First-principles data

Q: What does r2SCAN give for Ra3Ta2O8 [R-3m]?
A: The energy spacing of the two uppermost valence bands is 0.00 eV.